Calculated properties

## antiperovskite La₃AlN (Pm3̄m), crystal structure from r2SCAN
PBEsol + Boltzmann transport with a constant mean free path results
remark: the same calculation in r2SCAN missed its lab check; without dispersion, so weakly bound layers or chains may lie too far apart
ordinary RH (295 K, B → 0): 0.191 ×10⁻¹⁰ m³/C

## LaRhGe₃ (I4mm), crystal structure from r2SCAN
r2SCAN+SOC + Boltzmann transport with a constant mean free path results
remark: the same calculation in r2SCAN missed its lab check
ordinary RH (B ∥ a, B → 0, 295 K): 0.872 ×10⁻¹⁰ m³/C
low-field ordinary Hall coeff. (295 K, B ∥ c, n-type negative): 3.68 ×10⁻¹⁰ m³/C
directional mean of the ordinary Hall coefficient for ωcτ ≪ 1 at 295 K (RH < 0 for electrons): 1.81 ×10⁻¹⁰ m³/C

## pyrite-type CuTe₂, crystal structure from r2SCAN
r2SCAN + Boltzmann transport with a constant relaxation time results
remark: this method missed its lab check on Hall coefficients for a constant mean free path
ordinary RH (295 K, B → 0): 1.87 ×10⁻¹⁰ m³/C

## YPt₂B (P6₂22), crystal structure from r2SCAN
LAK + Boltzmann transport with a constant mean free path results
remark: the same calculation in r2SCAN missed its lab check; the mean Hall coefficient's sign depends on the scattering that is assumed
ordinary RH (B ∥ a, B → 0, 295 K): 8.96 ×10⁻¹⁰ m³/C
low-field ordinary Hall coeff. (295 K, B ∥ c, n-type negative): -6.43 ×10⁻¹⁰ m³/C
directional mean of the ordinary Hall coefficient for ωcτ ≪ 1 at 295 K (RH < 0 for electrons): 3.83 ×10⁻¹⁰ m³/C

## Zr₂PbC MAX phase, crystal structure from r2SCAN
PBEsol + Boltzmann transport with a constant mean free path results
remark: the same calculation in r2SCAN missed its lab check; so anisotropic that a polycrystal's value can lie far from the mean
ordinary RH (B ∥ a, B → 0, 295 K): -3.25 ×10⁻¹⁰ m³/C
low-field ordinary Hall coeff. (295 K, B ∥ c, n-type negative): -2.18 ×10⁻¹⁰ m³/C
directional mean of the ordinary Hall coefficient for ωcτ ≪ 1 at 295 K (RH < 0 for electrons): -2.90 ×10⁻¹⁰ m³/C

## RhBe (Pm3̄m)
RPBE + Boltzmann transport with electron-phonon scattering results
remark: the same calculation in r2SCAN missed its lab check on Hall coefficients for a constant mean free path
ordinary RH (295 K, B → 0): 1.33 ×10⁻¹⁰ m³/C
Hall mobility limited by electron-phonon scattering at T = 295 K: 20 cm² V⁻¹ s⁻¹

## LaSn (Cmcm), DFT-r2SCAN optimised structure, c0 < a0 < b0
r2SCAN+SOC + Boltzmann transport with a constant relaxation time results
remark: the same calculation in r2SCAN missed its lab check on Hall coefficients for a constant mean free path; so anisotropic that a polycrystal's value can lie far from the mean
ordinary RH (B ∥ a, B → 0, 295 K): 1.36 ×10⁻¹⁰ m³/C
weak-field ordinary Hall coefficient at 295 K with the magnetic field along the b axis: 11.7 ×10⁻¹⁰ m³/C
low-field ordinary Hall coeff. (295 K, B ∥ c, n-type negative): 5.19 ×10⁻¹⁰ m³/C
directional mean of the ordinary Hall coefficient for ωcτ ≪ 1 at 295 K (RH < 0 for electrons): 6.09 ×10⁻¹⁰ m³/C

## Y₃PbC (Pm3̄m), crystal structure from r2SCAN
r2SCAN + Boltzmann transport with a constant mean free path results
remark: this method missed its lab check
ordinary RH (295 K, B → 0): -7.80 ×10⁻¹⁰ m³/C

## ZrNi₄P₂ (P4₂/mnm), crystal structure from r2SCAN
LAK + Boltzmann transport with a constant mean free path results
remark: the same calculation in r2SCAN missed its lab check
ordinary RH (B ∥ a, B → 0, 295 K): 0.816 ×10⁻¹⁰ m³/C
low-field ordinary Hall coeff. (295 K, B ∥ c, n-type negative): 0.318 ×10⁻¹⁰ m³/C
directional mean of the ordinary Hall coefficient for ωcτ ≪ 1 at 295 K (RH < 0 for electrons): 0.650 ×10⁻¹⁰ m³/C

## BaIn₂ (Imma), r2SCAN-relaxed structure, a < b < c
LAK + Boltzmann transport with a constant mean free path results
remark: the same calculation in r2SCAN missed its lab check
ordinary RH (B ∥ a, B → 0, 295 K): 15.6 ×10⁻¹⁰ m³/C
weak-field ordinary Hall coefficient at 295 K with the magnetic field along the b axis: 14.9 ×10⁻¹⁰ m³/C
low-field ordinary Hall coeff. (295 K, B ∥ c, n-type negative): 6.00 ×10⁻¹⁰ m³/C
directional mean of the ordinary Hall coefficient for ωcτ ≪ 1 at 295 K (RH < 0 for electrons): 12.2 ×10⁻¹⁰ m³/C

## B2 ScIr (Pm3̄m)
PBEsol + Boltzmann transport with electron-phonon scattering results
remark: the same calculation in r2SCAN missed its lab check on Hall coefficients for a constant mean free path; may not be converged
ordinary RH (295 K, B → 0): 2.64 ×10⁻¹⁰ m³/C
Hall mobility limited by electron-phonon scattering at T = 295 K: 84 cm² V⁻¹ s⁻¹

## V2H (I41/amd), r2SCAN structure
PBEsol + Boltzmann transport with a constant relaxation time results
remark: the same calculation in r2SCAN missed its lab check on Hall coefficients for a constant mean free path
ordinary RH (B ∥ a, B → 0, 295 K): 1.88 ×10⁻¹⁰ m³/C
low-field ordinary Hall coeff. (295 K, B ∥ c, n-type negative): 1.03 ×10⁻¹⁰ m³/C
directional mean of the ordinary Hall coefficient for ωcτ ≪ 1 at 295 K (RH < 0 for electrons): 1.59 ×10⁻¹⁰ m³/C

## B2 CuZn, crystal structure from r2SCAN
LAK + Boltzmann transport with a constant mean free path results
remark: the same calculation in r2SCAN missed its lab check
ordinary RH (295 K, B → 0): 0.473 ×10⁻¹⁰ m³/C

## InMo₆Se₈ Chevrel phase, crystal structure from r2SCAN
r2SCAN+SOC + Boltzmann transport with a constant mean free path results
remark: the same calculation in r2SCAN missed its lab check; a component's sign depends on the scattering that is assumed
ordinary RH (B ∥ a, B → 0, 295 K): 1.82 ×10⁻¹⁰ m³/C
low-field ordinary Hall coeff. (295 K, B ∥ c, n-type negative): -6.34 ×10⁻¹⁰ m³/C
directional mean of the ordinary Hall coefficient for ωcτ ≪ 1 at 295 K (RH < 0 for electrons): -0.901 ×10⁻¹⁰ m³/C

## 6H-CaAlSi, crystal structure from r2SCAN
PBEsol + Boltzmann transport with a constant relaxation time results
remark: the same calculation in r2SCAN missed its lab check on Hall coefficients for a constant mean free path; the mean Hall coefficient's sign depends on the scattering that is assumed; so anisotropic that a polycrystal's value can lie far from the mean
ordinary RH (B ∥ a, B → 0, 295 K): 1.70 ×10⁻¹⁰ m³/C
low-field ordinary Hall coeff. (295 K, B ∥ c, n-type negative): -1.05 ×10⁻¹⁰ m³/C
directional mean of the ordinary Hall coefficient for ωcτ ≪ 1 at 295 K (RH < 0 for electrons): 0.781 ×10⁻¹⁰ m³/C

## Y3ReB7 (Cmcm), r2SCAN structure, axes a < c < b
HSE06 + Boltzmann transport with a constant mean free path results
remark: the same calculation in r2SCAN missed its lab check; the mean Hall coefficient's sign depends on the scattering that is assumed
ordinary RH (B ∥ a, B → 0, 295 K): -4.04 ×10⁻¹⁰ m³/C
weak-field ordinary Hall coefficient at 295 K with the magnetic field along the b axis: 9.64 ×10⁻¹⁰ m³/C
low-field ordinary Hall coeff. (295 K, B ∥ c, n-type negative): 11.3 ×10⁻¹⁰ m³/C
directional mean of the ordinary Hall coefficient for ωcτ ≪ 1 at 295 K (RH < 0 for electrons): 5.62 ×10⁻¹⁰ m³/C

## Pt2CdZn (P4/mmm), r2SCAN structure
PBEsol + Boltzmann transport with a constant relaxation time results
remark: the same calculation in r2SCAN missed its lab check on Hall coefficients for a constant mean free path
ordinary RH (B ∥ a, B → 0, 295 K): 0.149 ×10⁻¹⁰ m³/C
low-field ordinary Hall coeff. (295 K, B ∥ c, n-type negative): 1.39 ×10⁻¹⁰ m³/C
directional mean of the ordinary Hall coefficient for ωcτ ≪ 1 at 295 K (RH < 0 for electrons): 0.562 ×10⁻¹⁰ m³/C

## YPtIn (P6̄2m), crystal structure from r2SCAN
LAK + Boltzmann transport with a constant relaxation time results
remark: the same calculation in r2SCAN missed its lab check on Hall coefficients for a constant mean free path; so anisotropic that a polycrystal's value can lie far from the mean
ordinary RH (B ∥ a, B → 0, 295 K): 2.40 ×10⁻¹⁰ m³/C
low-field ordinary Hall coeff. (295 K, B ∥ c, n-type negative): 14.3 ×10⁻¹⁰ m³/C
directional mean of the ordinary Hall coefficient for ωcτ ≪ 1 at 295 K (RH < 0 for electrons): 6.37 ×10⁻¹⁰ m³/C

## ScRe2 (P63/mmc), r2SCAN structure
HSE06 + Boltzmann transport with a constant mean free path results
remark: the same calculation in r2SCAN missed its lab check; the mean Hall coefficient's sign depends on the scattering that is assumed
ordinary RH (B ∥ a, B → 0, 295 K): -1.86 ×10⁻¹⁰ m³/C
low-field ordinary Hall coeff. (295 K, B ∥ c, n-type negative): 1.47 ×10⁻¹⁰ m³/C
directional mean of the ordinary Hall coefficient for ωcτ ≪ 1 at 295 K (RH < 0 for electrons): -0.751 ×10⁻¹⁰ m³/C

## LaRhSi₃ (I4mm), crystal structure from r2SCAN
r2SCAN+SOC + Boltzmann transport with a constant mean free path results
remark: the same calculation in r2SCAN missed its lab check
ordinary RH (B ∥ a, B → 0, 295 K): 0.490 ×10⁻¹⁰ m³/C
low-field ordinary Hall coeff. (295 K, B ∥ c, n-type negative): 2.27 ×10⁻¹⁰ m³/C
directional mean of the ordinary Hall coefficient for ωcτ ≪ 1 at 295 K (RH < 0 for electrons): 1.08 ×10⁻¹⁰ m³/C

## hexagonal PtPb, crystal structure from r2SCAN
HSE06 + Boltzmann transport with a constant relaxation time results
remark: the same calculation in r2SCAN missed its lab check on Hall coefficients for a constant mean free path; the mean Hall coefficient's sign depends on the scattering that is assumed
ordinary RH (B ∥ a, B → 0, 295 K): -0.010 ×10⁻¹⁰ m³/C
low-field ordinary Hall coeff. (295 K, B ∥ c, n-type negative): 0.103 ×10⁻¹⁰ m³/C
directional mean of the ordinary Hall coefficient for ωcτ ≪ 1 at 295 K (RH < 0 for electrons): 0.027 ×10⁻¹⁰ m³/C

## Ba₇Al₄Ge₉ (Fmm2), DFT-r2SCAN optimised structure, c0 < a0 < b0
LAK + Boltzmann transport with a constant mean free path results
remark: the same calculation in r2SCAN missed its lab check; so anisotropic that a polycrystal's value can lie far from the mean
ordinary RH (B ∥ a, B → 0, 295 K): 9.86 ×10⁻¹⁰ m³/C
weak-field ordinary Hall coefficient at 295 K with the magnetic field along the b axis: 3.27 ×10⁻¹⁰ m³/C
low-field ordinary Hall coeff. (295 K, B ∥ c, n-type negative): -49.4 ×10⁻¹⁰ m³/C
directional mean of the ordinary Hall coefficient for ωcτ ≪ 1 at 295 K (RH < 0 for electrons): -12.1 ×10⁻¹⁰ m³/C

## CsCl-type LuHg (Pm-3m), r2SCAN structure
HSE06 + Boltzmann transport with a constant mean free path results
remark: the same calculation in r2SCAN missed its lab check
ordinary RH (295 K, B → 0): 1.01 ×10⁻¹⁰ m³/C

## LiPt (P-6m2)
RPBE + Boltzmann transport with electron-phonon scattering results
remark: the same calculation in r2SCAN missed its lab check on Hall coefficients for a constant mean free path; so anisotropic that a polycrystal's value can lie far from the mean
ordinary RH (B ∥ a, B → 0, 295 K): -1.16 ×10⁻¹⁰ m³/C
low-field ordinary Hall coeff. (295 K, B ∥ c, n-type negative): 2.32 ×10⁻¹⁰ m³/C
directional mean of the ordinary Hall coefficient for ωcτ ≪ 1 at 295 K (RH < 0 for electrons): 0.005 ×10⁻¹⁰ m³/C